First-principles data

1. interface between Sn₃Co and a-ZrO₂: r²SCAN with HSE06 band edges (remark: a learned potential made the glass; doubtful) p-type barrier height 3.689 eV
2. interface between CoMg and a-ZrO₂: r²SCAN with HSE06 band edges (remark: a learned potential made the glass; doubtful) p-type barrier height 4.333 eV
3. interface between crystalline CdMo and a-HfSiO₄, interfacial oxygen 4.5 nm⁻²: r²SCAN with HSE06 band edges (remark: a learned potential made the glass; doubtful) p-type barrier height 3.899 eV
4. a-Ta₀.₉Ga₀.₁O₂.₄/4H-SiC gate stack: r²SCAN with hybrid band edges (remark: a learned potential made the glass) valence-band offset ΔE_v (hole barrier) 2.243 eV
5. amorphous La0.5Si0.5O1.07N0.46 on GaN: r²SCAN with hybrid band edges (remark: a learned potential made the glass) valence-band offset ΔE_v (hole barrier) 0.057 eV
6. interface between W₃Ba and a-HfO₂: r²SCAN with HSE06 band edges (remark: a learned potential made the glass; doubtful) p-type barrier height 4.654 eV
7. Co3Ir on amorphous ZrO2: r²SCAN with HSE06 band edges (remark: a learned potential made the glass; doubtful) p-type barrier height 3.352 eV
8. La3Si on amorphous HfO2: r²SCAN with HSE06 band edges (remark: a learned potential made the glass; doubtful) p-type barrier height 4.627 eV
9. interface between largely disordered CdTc and a-HfSiO₄, interfacial oxygen 2 nm⁻²: r²SCAN with HSE06 band edges (remark: a learned potential made the glass; doubtful) p-type barrier height 4.032 eV
10. interface between crystalline Zr₃Nb and a-HfO₂, interfacial oxygen 7 nm⁻²: r²SCAN with HSE06 band edges (remark: a learned potential made the glass; doubtful) p-type barrier height 4.328 eV
11. interface between Ta and a-Al₂O₃: r²SCAN with HSE06 band edges (remark: a learned potential made the glass; doubtful) p-type barrier height 4.557 eV
12. interface between crystalline Ta₃AlC₄ and a-Al₂O₃, interfacial oxygen 7 nm⁻²: r²SCAN with HSE06 band edges (remark: a learned potential made the glass; doubtful) p-type barrier height 4.227 eV
13. amorphous Hf0.8Ti0.2O1.71N0.19 on GaN: r²SCAN with hybrid band edges (remark: a learned potential made the glass) valence-band offset ΔE_v (hole barrier) 0.595 eV
14. rhombohedral Bi₂Se₃(0001) with a tetragonal WSi₂(101) overlayer: r²SCAN+rVV10 with HSE06 band edges (remark: this method failed a lab check: a barrier's change between two metals on one substrate) p-type barrier height 0.86 eV
15. amorphous Sc2Ti2O7 on 4H-SiC: r²SCAN with hybrid band edges (remark: a learned potential made the glass) valence-band offset ΔE_v (hole barrier) 2.153 eV
16. largely disordered Cr3Y on amorphous HfO2 with 2 O/nm² between them: r²SCAN with HSE06 band edges (remark: a learned potential made the glass; doubtful) p-type barrier height 4.548 eV
17. crystalline HfZrC2 on amorphous HfSiO4 with 4.5 O/nm² between them: r²SCAN with HSE06 band edges (remark: a learned potential made the glass; doubtful) p-type barrier height 4.946 eV
18. interface between V₃In and a-ZrO₂: r²SCAN with HSE06 band edges (remark: a learned potential made the glass; doubtful) p-type barrier height 3.908 eV
19. interface between crystalline Ta₃Pt and a-Al₂O₃, interfacial oxygen 4.5 nm⁻²: r²SCAN with HSE06 band edges (remark: a learned potential made the glass; doubtful) p-type barrier height 4.177 eV
20. interface between Al₃Sr and a-HfO₂: r²SCAN with HSE06 band edges (remark: a learned potential made the glass; doubtful) p-type barrier height 4.657 eV
21. In3Ca on amorphous Al2O3: r²SCAN with HSE06 band edges (remark: a learned potential made the glass; doubtful) p-type barrier height 4.922 eV
22. interface between Co₃Si and a-HfSiO₄: r²SCAN with HSE06 band edges (remark: a learned potential made the glass; doubtful) p-type barrier height 4.24 eV
23. a-Al₀.₆Mg₀.₄O₁.₃/4H-SiC gate stack: r²SCAN with hybrid band edges (remark: a learned potential made the glass) valence-band offset ΔE_v (hole barrier) 2.764 eV
24. interface between crystalline IrOs and a-Al₂O₃: r²SCAN with HSE06 band edges (remark: a learned potential made the glass; doubtful) p-type barrier height 3.448 eV
25. interface between crystalline Zr₃NbN₄ and a-HfO₂, interfacial oxygen 4.5 nm⁻²: r²SCAN with HSE06 band edges (remark: a learned potential made the glass; doubtful) p-type barrier height 3.503 eV
26. Re3Fe on amorphous Al2O3: r²SCAN with HSE06 band edges (remark: a learned potential made the glass; doubtful) p-type barrier height 4.107 eV
27. interface between Mo₃Co and a-HfO₂: r²SCAN with HSE06 band edges (remark: a learned potential made the glass; doubtful) p-type barrier height 3.944 eV
28. interface between largely disordered HfPb and a-Al₂O₃, interfacial oxygen 4.5 nm⁻²: r²SCAN with HSE06 band edges (remark: a learned potential made the glass; doubtful) p-type barrier height 4.377 eV
29. CdCr on amorphous ZrO2: r²SCAN with HSE06 band edges (remark: a learned potential made the glass; doubtful) p-type barrier height 4.038 eV
30. interface between crystalline Pt₃Ni and a-HfSiO₄: r²SCAN with HSE06 band edges (remark: a learned potential made the glass; doubtful) p-type barrier height 3.358 eV
31. interface between largely disordered TcY and a-Al₂O₃: r²SCAN with HSE06 band edges (remark: a learned potential made the glass; doubtful) p-type barrier height 4.686 eV
32. interface between Tc₃Ru and a-Al₂O₃: r²SCAN with HSE06 band edges (remark: a learned potential made the glass; doubtful) p-type barrier height 4.264 eV